We ran r2SCAN+U on triclinic Fe7Si4O16 in P1 and found that its magnetic moment is 0.1 μB/atom. We ran r2SCAN+D4 on orthorhombic HoB in Cmcm and found that its D_calc is 8.26 g/cm3, its ΔE vs. competing phases is 46 meV atom⁻¹ and its total density of states (TDOS) at EF is 0.57 per eV per atom. When monoclinic VMnTe3 in P2_1/m is calculated with r2SCAN+rVV10, the largest site-resolved magnetic moment is 4.02 Bohr magnetons, the magnetic polarization J is 0.55 T, the Fermi-level spin polarization magnitude is 92 % and the min(E_non-FM) − EFM is 33 meV per magnetic atom. When hexagonal La2Si3O9 in P6_3/m is calculated with HSE06, the theoretical energy gap is 6.3 eV. We ran HSE06 on cubic HfZnF6 in Fm-3m and found that its theoretical energy gap is 8.7 eV. When the (110) surface of Heusler Co2MnGa in Fm-3m is calculated with RPBE (remark: on (110), next to Co and Mn), the E_ads(dissociated H2O, adjacent fragments, RPBE) is -0.69 eV. We ran r2SCAN+rVV10 on NaLi2AsO4 in Pmn21 and found that its D_calc is 3.25 g/cm3, its ΔE vs. competing phases is -12 meV atom⁻¹ and its crystal binding energy relative to isolated atoms is 4.39 eV per atom. When tetragonal BeCd3S4 in I-42m is calculated with r²SCAN, the cell volume per atom is 22 Å³/atom. When a neutral N vacancy in monoclinic GaBa2GeN in P2_1/m is calculated with r²SCAN, the total magnetic moment change ΔM upon vacancy formation is 0.00 Bohr magnetons. When monoclinic Al14Mg3O24 in Cm is calculated with DD-r2SCANH, the theoretical energy gap is 8.6 eV. We ran r²SCAN on orthorhombic ordered Sc0.5Ga0.5N in Pna2_1 and found that its magnetic moment is 0.0 μB/atom. We ran r²SCAN on a (1 0 3) slab of tetragonal ordered Ba0.0625Sr0.25Ca0.6875O in I4/mmm and found that its E_surf is 0.9 J m-2. We ran r²SCAN on a (0 0 1) slab of monoclinic IrLaO4 in P2_1/c and found that its workfunction is 4.2 eV. When tetragonal Au2Ba5O8 in I4/mmm is calculated with r2SCAN+rVV10, the compression modulus is 94 GPa. When hexagonal Al3ReY2 in P6_3/mmc is calculated with r²SCAN, the D_calc is 6.31 g/cm3, the ΔE vs. competing phases is -8 meV atom⁻¹, the crystal binding energy relative to isolated atoms is 4.93 eV per atom and the total density of states (TDOS) at EF is 0.39 per eV per atom. When a (1 1 1) slab of cubic AgPdTb2 in Fm-3m is calculated with r²SCAN, the E_surf is 1.1 J m-2.